DFT results

* PbSi4C5 in Imm2: r2SCAN meta-GGA (remark: doubtful) mean electron effective mass 0.36 electron masses
* InAl3P4 in P3m1, [0001]–[1-100] shear strain: +2.25%: WC computed band gap 1.35 eV